Calculated properties

Compound  Symmetry  System  Functional  DOS within ~0.2 eV of EF [states/eV per atom]
Y2Cu2In  P4/mbm  +0.8% uniaxial strain along [110]  optB88-vdW  0.804